quartz-type GeO₂, complex of an interstitial H atom and Hf replacing Ge, charge 0, spin 1/2, about C1 symmetry, nucleus: Hf with 4 O at 1.91 to 2.02 Å, part of the defect, 3.07 Å from the atom with the most spin by DD-PBE0 on HSE06 geometries (remark: this charge is never the stable one) => integrated spin magnetization in the atom's Voronoi volume 0.058 electrons
a-InGaZnO (In:Ga:Zn = 2:3:1), Ga atom (bonded to 4 O; 3.89 Å from the defect) at an O vacancy holding one H (charge +1; as H on metal; the missing O was bonded to 2 In, 1 Ga and 1 Zn; nearest metals Ga at 2.1 Å, In at 2.2 Å, Zn at 2.3 Å, In at 2.9 Å and Ga at 3.5 Å) by r2SCAN meta-GGA (remark: not checked against measurements; a learned potential made the glass; without the cell's charged background, about 0.2 eV higher per unit of positive charge; with the core hole its sign may differ) => initial-state ΔBE(Ga 1s) vs. the Ga mean in the defect-free film 0.11 eV, initial-state contribution to the Ga 1s binding energy shift, referenced to the same atom with no defect present 0.09 eV
AlH(dmap)* dissociation to AlH* + dmap* on Ni(111), dmap: 1-dimethylamino-2-propoxide by harmonic transition-state theory on r2SCAN+rVV10//rev-vdW-DF2 (remark: the same calculation in rev-vdW-DF2 missed its lab check on barriers; DFT didn't follow the whole path) => log10(k1/s⁻¹), forward step, T = 200 °C 8.6, log10(k1/s⁻¹), forward step, T = 300 °C 9.4, log10(k1/s⁻¹), forward step, T = 400 °C 10.0, log₁₀(k_−1/s⁻¹), reverse step, per site with θ = 1 for each reacting adsorbate, T = 300 °C 6.7
MgF2(110), top Mg atom (originally bonded to 5 F) carrying 1 CH3COO (the surface has 1 F fewer), 1.58 nm² cell by r2SCAN+rVV10 => Bader net atomic charge (NAC) of Mg 1.79 e, summed ligand Bader charge -0.87 e, Mg atom outward displacement 0.15 Å, length of the shortest bond between Mg and a surface atom 2.00 Å, number of surface atoms still bonded to the Mg atom 5
interstitial H near the interface of orthorhombic Hf0.5Zr0.5O2(100) on amorphous SiO2, 2.3 Å into the orthorhombic Hf0.5Zr0.5O2 from interface 1, bonded to 1 O at charge +1, bonded to 1 Si at charge -1 by r2SCAN meta-GGA (remark: one site in one model; its depth differs with its charge; the same calculation in HSE06 missed its lab check) => defect charge transition energy (+1/-1) above the valence band edge of orthorhombic Hf₀.₅Zr₀.₅O₂ 2.65 eV
clean Rh(111), ordered monolayer of the thiol C12H23F3S (R-SH → RS* + ½ H2, R = 12,12,12-trifluorododecyl), 4.6 × 10¹⁴ molecules/cm², 2 per cell by rev-vdW-DF2 (remark: not checked against measurements) => reaction energy per molecule relative to the uncoated surface and gas-phase molecules (negative = favorable) -2.92 eV, ΔE_rxn per unit area (vs uncoated surface + gas, negative if exothermic) -13.4 eV/nm², work function Φ of the uncoated substrate 5.46 eV
SiC in F4̄3m, V substituting for Si at the Si core of a 30° Shockley partial, Burgers vector 1/6⟨112⟩, line along ⟨110⟩, glide plane (111), core structure: glide set, with its core atoms paired along the line, one defect per 12.3 Å of line by r2SCAN meta-GGA => dNN(V) at the dislocation core, q = 0 1.99 Å, q_Löwdin(V) at the dislocation core, defect charge q = 0 1.14 e, Hirshfeld magnetic moment of V at the dislocation core in charge state 0 0.94 μ_B, distance r from the core center, most stable site, charge state 0 2.5 Å, ΔV/V (Voronoi) of its most favorable site in the clean core (q = 0) 5.8 %
amorphous Ga-Zn oxide (Ga:Zn = 1:2), O atom (bonded to 1 Ga and 3 Zn; 3.50 Å from the defect) at an O vacancy holding two H (charge +2; as one H on metal and a hydroxyl; the missing O was bonded to 1 Ga and 3 Zn; nearest metals Ga at 1.7 Å, Zn at 2.3 Å, Zn at 2.8 Å, Zn at 3.0 Å and Zn at 3.4 Å) by LAK on r2SCAN geometries (remark: such values missed their lab check; a learned potential made the glass) => C_Q(¹⁷O) -1.63 MHz
clean Pt(111), surface Pt atom (bonded to 9 Pt, and to Si of the adsorbate; 0.1 Å above the adsorbate-free surface's top heavy atom) beside reacted SiHCl3 (split into Cl3Si (on Pt) and H (on Pt)), θ = 0.94 nm⁻² by r2SCAN+rVV10 (remark: other products may be lower) => smallest bond length d(Pt–Pt) 2.79 Å, largest bonded Pt–Pt distance 2.86 Å, Pt–Si(ads) bond length 2.24 Å
TiSi₂(001) (Strukturbericht C54, clean surface), Br atom (bonded to Ti, and to Ti of the surface; Br-Ti 2.52 Å, Br-surface Ti 2.58 Å; one of 2 alike) of intact adsorbed TiBr4, θ = 0.64 nm⁻² by r2SCAN ΔSCF on r2SCAN+rVV10 geometries (remark: not checked against measurements; the thin slab distorts; the surface is metastable, as it has a lower form; partly dissociated, with a bond stretched by over 18%) => ΔBE(Br 3d5/2) vs. Br bonded to Ti in TiBr₄(g) (adsorbate-free surface work function Φ added) -2.83 eV, Br 3d5/2 BE shift, initial-state part (adsorbate-free surface WF added, reference: Br bonded to Ti in gas-phase TiBr₄) -0.82 eV, Br 3d5/2 BE shift due to final-state effects, referenced to Br bound to Ti in TiBr₄ vapor (WF of the adsorbate-free surface added to the BE) -2.01 eV
clean Pd(111), N atom (bonded to 2 C and Si, and to Pd of the surface) of intact adsorbed SiMe3(NMe2), θ = 0.95 nm⁻² by RPBE ΔSCF on r2SCAN+rVV10 geometries (remark: its lab check passed, but had no case like this) => EB(N 1s) (EF = 0, calibrated to one experimental line) 398.77 eV
diffusion of the pair of substitutional Cu and a vacancy on Al sites in bulk CsCl-type IrAl by RPBE (remark: not checked against measurements) => migration energy (Em) 2.30 eV